Relaxed structures from a DFT study of C2H6 adsorbed on Si(111), with one Cl on each top Si atom

They can include metastable forms and reference structures, such as a clean host or a free molecule. Learned potentials proposed many of the starting structures, and made any amorphous part.

A slab (C2Cl9H15Si54), relaxed in r2SCAN+rVV10 with the first 27 atoms held:
80
Lattice="11.531 0 0 -5.7655 9.9862 0 0 0 32" pbc="T T F"
H 1.921 1.11 5
H 5.765 1.11 5
H 9.609 1.11 5
H 0 4.439 5
H 3.843 4.439 5
H 7.687 4.439 5
H -1.922 7.767 5
H 1.921 7.767 5
H 5.765 7.767 5
Si 1.922 1.11 6.495
Si 5.766 1.11 6.495
Si 9.609 1.11 6.495
Si 0 4.438 6.495
Si 3.844 4.438 6.495
Si 7.687 4.438 6.495
Si -1.922 7.767 6.495
Si 1.922 7.767 6.495
Si 5.766 7.767 6.495
Si 0 0 7.28
Si 3.844 0 7.28
Si 7.687 0 7.28
Si -1.922 3.329 7.28
Si 1.922 3.329 7.28
Si 5.766 3.329 7.28
Si -3.844 6.657 7.28
Si 0 6.657 7.28
Si 3.844 6.657 7.28
Si 0 0 9.628
Si 3.844 0 9.629
Si 7.688 0 9.629
Si -1.922 3.329 9.628
Si 1.923 3.329 9.628
Si 5.766 3.329 9.628
Si -3.843 6.657 9.629
Si 0.001 6.657 9.629
Si 3.845 6.657 9.628
Si 0.001 2.219 10.414
Si 3.845 2.219 10.415
Si 7.688 2.219 10.415
Si -1.921 5.548 10.415
Si 1.923 5.548 10.415
Si 5.767 5.547 10.415
Si -3.843 8.876 10.415
Si 0.001 8.876 10.416
Si 3.845 8.876 10.414
Si 0.001 2.22 12.769
Si 3.845 2.219 12.77
Si 7.688 2.219 12.771
Si -1.921 5.548 12.77
Si 1.923 5.548 12.77
Si 5.767 5.547 12.771
Si -3.843 8.876 12.77
Si 0.001 8.876 12.771
Si 3.845 8.876 12.769
Si 1.923 1.11 13.538
Si 5.767 1.109 13.541
Si 9.611 1.109 13.539
Si 0.002 4.439 13.539
Si 3.845 4.438 13.541
Si 7.69 4.437 13.542
Si -1.921 7.767 13.541
Si 1.924 7.767 13.541
Si 5.767 7.766 13.54
Cl 1.92 1.116 15.6
Cl 5.769 1.109 15.603
Cl 9.617 1.101 15.601
Cl 0.004 4.442 15.601
Cl 3.845 4.436 15.603
Cl 7.693 4.435 15.604
Cl -1.922 7.768 15.604
Cl 1.927 7.768 15.603
Cl 5.764 7.764 15.602
H -0.195 2.352 17.768
H -5.531 9.849 17.813
H 10.271 0.237 18.663
C -0.177 0.381 18.68
C 0.186 1.86 18.665
H 1.269 2.004 18.681
H -0.227 2.381 19.53
H -5.56 9.872 19.574

A slab (C2Cl9H15Si54), relaxed in r2SCAN+rVV10 with the first 27 atoms held:
80
Lattice="11.531 0 0 -5.7655 9.9862 0 0 0 32" pbc="T T F"
H 1.921 1.11 5
H 5.765 1.11 5
H 9.609 1.11 5
H 0 4.439 5
H 3.843 4.439 5
H 7.687 4.439 5
H -1.922 7.767 5
H 1.921 7.767 5
H 5.765 7.767 5
Si 1.922 1.11 6.495
Si 5.766 1.11 6.495
Si 9.609 1.11 6.495
Si 0 4.438 6.495
Si 3.844 4.438 6.495
Si 7.687 4.438 6.495
Si -1.922 7.767 6.495
Si 1.922 7.767 6.495
Si 5.766 7.767 6.495
Si 0 0 7.28
Si 3.844 0 7.28
Si 7.687 0 7.28
Si -1.922 3.329 7.28
Si 1.922 3.329 7.28
Si 5.766 3.329 7.28
Si -3.844 6.657 7.28
Si 0 6.657 7.28
Si 3.844 6.657 7.28
Si 0 0 9.629
Si 3.844 0 9.629
Si 7.688 0 9.628
Si -1.921 3.328 9.629
Si 1.922 3.329 9.629
Si 5.766 3.328 9.629
Si -3.843 6.657 9.629
Si 0.001 6.657 9.629
Si 3.844 6.657 9.629
Si 0.001 2.218 10.416
Si 3.845 2.218 10.416
Si 7.688 2.218 10.415
Si -1.921 5.547 10.414
Si 1.923 5.547 10.416
Si 5.767 5.547 10.416
Si -3.843 8.876 10.415
Si 0.002 8.877 10.415
Si 3.844 8.876 10.416
Si 0.001 2.218 12.772
Si 3.844 2.219 12.772
Si 7.688 2.218 12.771
Si -1.921 5.547 12.769
Si 1.923 5.547 12.772
Si 5.767 5.547 12.772
Si -3.844 8.876 12.77
Si 0.001 8.877 12.77
Si 3.844 8.876 12.771
Si 1.923 1.108 13.542
Si 5.767 1.109 13.541
Si 9.61 1.108 13.542
Si 0.001 4.438 13.542
Si 3.846 4.437 13.543
Si 7.69 4.437 13.54
Si -1.921 7.767 13.537
Si 1.923 7.766 13.542
Si 5.766 7.766 13.541
Cl 1.924 1.105 15.604
Cl 5.769 1.11 15.603
Cl 9.611 1.109 15.604
Cl -0.002 4.439 15.604
Cl 3.849 4.437 15.605
Cl 7.7 4.437 15.603
Cl -1.923 7.763 15.599
Cl 1.921 7.765 15.604
Cl 5.77 7.764 15.603
H -1.828 5.939 18.007
H 7.182 6.185 17.979
H -3.584 7.76 18.135
C -3.725 6.798 18.632
C -2.393 6.12 18.924
H -2.538 5.156 19.415
H 7.244 6.98 19.549
H -1.77 6.732 19.578
